Calculated properties

Task: estimate the HSE06 (partly with r2SCAN force constants) + T-matrix and Boltzmann transport result for Mn on C's site in 4H-SiC (space group P63mc) (4H polytype, quasi-cubic (k) C site, charge +1, 2 unpaired electrons, Mn relaxed off the site, like an interstitial beside a vacancy, no free-carrier scattering, averaged over directions) (remark: the same calculation in r2SCAN missed its lab check on dopants that give free carriers; the defect's scattering is probably a little low; leaves out scattering by the defect's spin or reorientation; from a small supercell, whose images affect the defect strongly).
Answer: lattice thermal conductivity at 300 K (1e17 defects/cm³) 467 W/(m K), lattice thermal conductivity at 300 K (1e18 defects/cm³) 437 W/(m K), lattice thermal conductivity at 300 K (1e19 defects/cm³) 322 W/(m K) and lattice thermal conductivity at 300 K (1e20 defects/cm³) 162 W/(m K)

Task: estimate the r2SCAN ΔSCF on r2SCAN+rVV10 geometries result for a surface Ti atom (bonded to 8 Si, and to Cl of the adsorbate; 0.1 Å above the adsorbate-free surface's top heavy atom) beside reacted SiH3Cl (split into SiH3 (on Si and Ti) and Cl (on Ti)) on pristine C54 TiSi2(001) (coverage 0.64 per nm²) (remark: its lab check passed, but had no case like this; the thin slab distorts; the surface is metastable, as it has a lower form; its calibration, in a metal, may not carry over; other products may be lower).
Answer: core-level Ti 2p3/2 binding energy (from the Fermi level, calibrated to one measured line) 454.19 eV

Q: What does HSE06-D3(BJ) give for the band of the antisymmetric Al-O stretch of O bonded to three Al and Mo (mixed with the Al-F stretch of F bonded to Al and Mo; the lower in wavenumber of 2 such; one mode per cell) at the reacting site after the step MoF6 → MoF5* + F* on bare α-Al2O3(0001) slab (1.4 nm² cell) (remark: such values missed their lab check in r2SCAN+rVV10; the product may have lower forms; less sure, as it couples to atoms that were held)?
A: The harmonic wavenumber is 742 cm-1.

Q: What does r2SCAN+rVV10 give for the band of the bend of OH bonded to two La and Mo (mixed with the Mo-O stretch of O bonded to La and Mo; the higher in wavenumber of 2 such; one mode per cell) at the reacting site after the step O-H* + MoO2Cl2 → O-MoO2Cl* + HCl on hydroxylated h-La2O3(0001) (10.0 OH nm⁻²) (1.2 nm² cell) (remark: such values missed their lab check in r2SCAN+rVV10; one of several forms of this termination; the product may have lower forms)?
A: The harmonic wavenumber is 872 cm-1 and the harmonic wavenumber with D in place of H is 651 cm-1.

Task: estimate the HSE06 ΔSCF on r2SCAN+rVV10 geometries result for a surface Hf atom (bonded to 6 O, and to Cl of the adsorbate; 1.9 Å below the adsorbate-free surface's top heavy atom; one of 3 alike) beside reacted GeCl4 (split into Cl3Ge (on Hf and O) and Cl (on Hf)) on hydroxylated m-HfO2(-111) with terminal and bridging OH coverages of 2.3 and 2.3 nm⁻² (coverage 0.76 per nm²) (remark: its lab check passed, but had no case like this; other products may be lower; less sure for a transition metal in a compound).
Answer: core-level Hf 4f7/2 binding-energy shift (relative to the substrate's own line) 0.09 eV

Q: What does r2SCAN+rVV10 give for Hf(NMe2)4 adsorbed on hydroxylated monoclinic ZrO2(001), with 7.5 bridging OH per nm² (coverage 0.93 per nm², intact) (remark: not checked against measurements; at best metastable, as a reacted form is lower in r2SCAN+rVV10)?
A: The adsorption energy (negative if bound) is -2.28 eV.

Task: estimate the binary-encounter-Bethe (BEB) theory on G0W0 levels//ωB97X-D3(BJ) result for gaseous C3H6 (name: propene) (remark: not checked against measurements).
Answer: total electron-impact ionization cross section at 70 eV 8.34 Å², total electron-impact ionization cross section at 100 eV 8.08 Å², total electron-impact ionization cross section at 200 eV 6.34 Å², total electron-impact ionization cross section at 500 eV 3.68 Å² and total electron-impact ionization cross section at 1000 eV 2.22 Å²

Task: estimate the HSE06+D3(BJ) result for interstitial H near the interface of amorphous Al2O3 on monolayer WSe2 (0.4 Å into the monolayer WSe2 from interface 2, bonded to 1 O at charge +1, bonded to 1 Al at charge -1) (remark: one site in one model; includes a wider rearrangement of the stack; not converged with the cell's size; its depth differs with its charge; this method missed its lab check; includes rebonding).
Answer: mass-weighted displacement ΔQ between the charge states (+1/-1) 8.4 amu^½ Å